C11b WSi2(110) / one sheet of graphene / C11b WSi2(110) junction, layers from the bottom up, 4:13:4 surface unit cells, at most 1.2% strain, close-packed rows turned 16° then 16° layer by layer, zigzag rows for the sheet
functional: PBEsol+SOC + Landauer transport
remark: the same calculation in r2SCAN missed its lab check on sharp joins of pure metals; an idealized interface; sensitive to the cell, as the crystal has few channels; a lower structure may exist
area-normalized resistance: 29.5 fΩ m²
mean reflection coefficient for electrons: 80.3 %
area-normalized Landauer conductance: 0.02725 ×10¹⁵ S/m²

2H-MoS2, Cr_Mo center
functional: HSE06 hybrid DFT
remark: this method missed its lab check
maximum stable charge state, q_max: 0.00 e
minimum stable charge q_min: -1 e